DFT results

crystal; symmetry; case; functional; remark; result; lab value
KLiTe; P4/nmm; Co substituting for Li, under +1.5% of biaxial strain in the (001) plane, 12.5% Co; DFT-HSE06; doubtful; calculated widest gap in the density of states around EF 1.170 eV; -
Pd; -; (001)-cut slab, about 10 Å thick, with Pt for the outermost Pd; DFT-PBEsol; -; DOS within ~0.2 eV of EF 2.157 states/eV per atom; -
NaO3Br; P2_13, no. 198; (0 0 1) surface, 6.7 Å film; DFT-r2SCAN; doubtful; "average nearest-neighbor distance 1.800 angstrom; shortest interatomic distance 1.645 angstrom"; -
K2Be2AsP; P-6m2, no. 187; neutral Be-on-As antisite defect, 24-atom cell; TPSS; doubtful; "total magnetic moment per cell 0.930 μ_B; maximum local spin moment 0.102 μ_B"; -
Sn2Ge2S4Te3Se; -; two-dimensional crystal; rev-vdW-DF2; doubtful: it includes the strain energy of another functional's geometry; enthalpy of mixing from the two-dimensional end members SnGeS2Se2 and SnGeS2Te2 of the same structure type 16.63 meV per atom; -
BaPb3; R-3m, no. 166; (0001) surface, 22.6 Å film; DFT-PBE; -; DOS within ~0.2 eV of EF 0.490 states/eV per atom; -
Sb2Se2Te; R3m, no. 160; -; r²SCAN+D3(BJ); -; calculated bandgap 0.3 eV; -
Sn2S3Te; Imm2; (110) surface, 5.4 Å film; DFT-PBE; -; E_vac − E_CBM 4.8 eV; -
La2Ni2I; P-6m2, no. 187; (11-20) surface, 6.1 Å film; DFT-r2SCAN; -; DOS within ~0.2 eV of EF 0.985 states/eV per atom; -
Cd2SiGeO6; R-3, no. 148; -; DFT-PBE; -; enthalpy of formation -1.6 eV atom⁻¹; -
rock-salt PbSe; Fm-3m, no. 225; (0 0 1) surface, 9.2 Å film; DFT-PBEsol; -; calculated smallest valence-to-conduction band gap at the same k-point 0.683 eV; bulk PbSe (rocksalt, Fm-3m): smallest direct gap = 0.29 eV (300 K)
α-Hg2MoO4; -; two-dimensional crystal, 2 layers; DFT (LDA); -; E_vac − E_CBM 4.5 eV; -
Al2O3; -; (0001)-cut slab, about 11 Å thick, with In for the outermost Al; DFT-PBEsol; -; ionization energy 4.6 eV; -
WMoO6; P4cc, no. 103; Ta-on-W substitution, 1 in 4; HSE03; -; "calculated widest gap in the density of states around EF 0.614 eV; calculated HOMO-LUMO gap 0.000 eV"; -
Sc2AlN3; Immm; Hg substituting for Al, under -1.5% of biaxial strain in the (001) plane ({110} on the underlying cubic axes), 1 in 5; optB88-vdW; doubtful: a missing or small moment may come from starting with too little spin, or none; "total magnetic moment per cell 0.000 μ_B; maximum local spin moment 0.000 μ_B"; -
HfTaN2; P-6m2, no. 187; (11-20) surface, 7.5 Å film; DFT-PBEsol; -; DOS within ~0.2 eV of EF 0.556 states/eV per atom; -